[r²SCAN+D3(BJ)] Bi4S3Te3 (No. 12), P = 3 GPa: unit-cell edge length a = 19.95 Å, unit-cell edge length b = 4.131 Å, lattice parameter c = 7.040 Å, volumetric mass density = 7.554 g cm⁻³, average nearest-neighbor distance = 2.829 Å